Computed values

## fluorite-type silica (No. 225)
r2SCAN meta-GGA results
relative energy vs. the C2221 polymorph: 1345 meV atom⁻¹

## ordered WS₁.₅Se₀.₅ (No. 187), ordered, space group P-6m2, 20% unlike pairs
r2SCAN meta-GGA results
remark: doubtful: it includes the strain energy of another functional's geometry
ΔE_f: -0.8 eV per atom

## MgPbS₂ (No. 187)
DFT (PBE) results
calculated energy band gap: 0.0 eV

## GaSe, sheet
DFT (PBEsol) results
ionization potential: 5.9 eV

## aluminum telluride (No. 146)
GLLB-SC results
calculated minimum vertical band gap: 1.909 eV
measured: Al2Te3 (hexagonal, P63mc): band gap 2.2 eV

## Al₂NP (No. 187)
DFT-LDA results
remark: without LO-TO splitting
ω_max(Γ): 752 cm-1

## B2 NbRu
revPBE results
density of states within about 0.2 eV of the Fermi energy: 1.531 states/eV per atom
Fermi velocity averaged over the Fermi surface: 3.455 10⁵ m/s

## TiGe₂S₂O₄ (No. 1)
SevenNet-l3i5 (machine-learned potential) results
compression modulus: 25 GPa

## CrNbS₂O₁₀ (No. 75)
LAK results
remark: doubtful: it includes the strain energy of another functional's geometry
ΔE_f: -1.9 eV per atom

## CoAg₃ (No. 187)
MACE-MPA-0 (machine-learned potential) results
lowest zone-center optical phonon frequency (negative if imaginary): 45.89 cm-1

## ScGa₂BN₄ (No. 8), at p = 5 GPa
PET-OMAD-S (machine-learned potential) results
volume: 10 Å^3/atom

## ordered PbS₀.₇₅Se₀.₂₅ (No. 65), under biaxial strain of +3% in the (001) plane, other dimensions fixed
DFT-LDA results
elastic strain energy: 19.04 meV atom⁻¹
mean biaxial stress (tension positive): 3.830 GPa

## vanadium ditelluride, 2D sheet, +1.5% in-plane uniaxial strain perpendicular to the shortest lattice vector
DFT-LDA results
largest single-site spin moment (m_max): 0.578 Bohr magnetons

## TaGe (F-43m)
SevenNet-l3i5 (machine-learned potential) results
remark: doubtful: the cell is unstable against strain in DFT
elastic stiffness constant C11: 89.62 GPa
elastic stiffness constant C12: 108.5 GPa
elastic stiffness constant C44: -22.38 GPa

## Pd₄Cu₅Sn₃ (No. 156)
PET-OMat-S (machine-learned potential) results
lowest zone-center optical phonon frequency (negative if imaginary): 18.66 cm-1

## ordered Cd₀.₂₅Zn₀.₇₅S₀.₇₅Se₀.₂₅ (No. 156)
r2SCAN meta-GGA results
volume: 22 Å^3/atom

## K₄SnS₄ (No. 215)
DFT (PBE) results
cell parameter a: 6.579 Å
volumetric mass density: 2.352 g/cc
mean nearest-neighbour (NN) spacing: 2.793 Å
distance from tin to the closest atom in its first coordination shell: 2.433 Å
longest Sn–X distance (X = first-shell neighbor): 2.433 Å

## GaVCGe (No. 160)
PET-OMat-S (machine-learned potential) results
volume: 16 Å^3/atom

## ordered TaMoGe₀.₅Si₃.₅ (No. 99)
rev-vdW-DF2 results
volume: 14 Å^3/atom

## NbVN₂ (No. 25)
SevenNet-l3i5 (machine-learned potential) results
lowest zone-center optical phonon frequency (negative if imaginary): -108.6 cm-1

## Na2LiS3 (Amm2)
PET-MAD-S 1.6 (machine-learned potential) results
volume: 21 Å^3/atom

## body-centered tetragonal zinc oxide, under biaxial strain of +3% in the (001) plane, other dimensions fixed
DFT (PBEsol) results
harmonic average of the effective mass of holes over crystal directions: 0.333 m₀
elastic strain energy: 16.45 meV atom⁻¹
mean biaxial stress (tension positive): 7.034 GPa
measured: unstrained ZnO (P63mc): hole mass 0.59 m_e (overall value)

## ordered In₀.₇₅Ga₀.₂₅Se₀.₅S₀.₅ (No. 156)
HSE06@PBE results
calculated energy band gap: 1.0 eV

## ordered W₀.₅Mo₀.₅O₃ (No. 11)
r2SCAN meta-GGA results
remark: doubtful: it includes the strain energy of another functional's geometry
ΔE_f: -2.2 eV per atom

## Pd2AuAg (C2/m)
DFT (PBE) results
ΔE_f: -0.1 eV per atom

## Re₂MoO₉ (No. 139), ordered, space group I4/mmm, 67% unlike pairs
r2SCAN meta-GGA results
remark: doubtful: it includes the strain energy of another functional's geometry
ΔE_f: -1.8 eV per atom

## AuPdSn₂ (No. 164)
r2SCAN+SOC results
ΔE_f: -0.3 eV per atom

## CoNiSi₄ (No. 12), ε_biax = -4.5% in the (010) plane
DFT (PBE) results
cell parameter a: 12.05 Å
b: 3.937 Å
unit cell dimension c: 6.299 Å
volumetric mass density: 5.192 g/cc
mean nearest-neighbour (NN) spacing: 2.243 Å
distance from silicon to the closest atom in its first coordination shell: 2.225 Å

## ordered Ge₀.₅Si₂.₅N₄ (No. 6)
DFT (PBE) results
cell parameter a: 7.721 Å
b: 2.956 Å
unit cell dimension c: 7.745 Å
volumetric mass density: 3.518 g/cc
mean nearest-neighbour (NN) spacing: 1.750 Å
lattice parameter β (conventional cell): 119.8 deg

## demicheleite-(Cl) (bismuth sulfochloride), +3% [001] uniaxial strain
optB88-vdW results
elastic strain energy: 0.686 meV atom⁻¹
tension-positive uniaxial stress: 0.252 GPa

## Na3MnCPO7 (P21/m), +2% uniaxial strain along [001]
DFT (PBEsol) results
remark: doubtful
harmonic average of the effective mass of holes over crystal directions: 1.992 m₀

## cubic barium titanate
GW (G0W0 from LDA) results
calculated energy band gap: 3.1 eV
measured: band gap 3.41 eV (thermal gap from high-temperature equilibrium conductivity (above 600 C), conductivity minimum vs PO2)